{"compound": "amorphous ternary oxide containing indium and zinc in a mole ratio of 1 to 3", "system": "O atom (bonded to 1 In and 3 Zn; 3.12 Å from the defect) at an O vacancy with one H 2.1 Å away (charge -1; as H on metal; the missing O was bonded to 2 In and 2 Zn; the metals nearest to the vacant site are Zn at 1.7 Å, In at 2.0 Å, Zn at 2.3 Å, In at 2.6 Å and Zn at 2.6 Å)", "method": "r2SCAN meta-GGA", "remark": "not checked against measurements; a learned potential made the glass; it may ionize in a larger cell; metals trap two of the electrons, and in HSE06 such forms are almost never as stable as charge +1; without the cell's charged background, about 0.2 eV higher per unit of positive charge; with the core hole its sign may differ", "initial-state O 1s core-level shift (CLS) from the mean O binding energy in the defect-free film [eV]": -0.40, "O 1s binding energy shift without final-state effects, relative to the same atom in the absence of the defect [eV]": 0.13}